1. native copper oxide, modeled as Cu₂O(100) with 5.6 bridging OH groups per nm², versus amorphous SiO₂ with 4.1 OH groups per nm², initial uptake of MoCl5 after the inhibitor butylphosphonic acid (100 Pa; a full layer wherever it stays), precursor at 10 Pa: transition-state theory on optB88-vdW//r2SCAN+rVV10 (no better than guessing on published processes) (remark: r2SCAN+rVV10 missed its lab check on sticking probabilities; first steps on ideal surfaces, not a film's selectivity; one patch of a glass that a learned potential made; the slab has a lower form; this approach missed its lab check on selectivity; uptake on SiO2 is rough; uptake on oxidised Cu may be too low) log10 of the uptake rate on oxidised Cu over that on SiO2 (250 °C) -42.6, log10 of the uptake rate on oxidised Cu over that on SiO2 (400 °C) -32.9, log10 of the uptake rate on oxidised Cu over that on SiO2 (550 °C) -26.7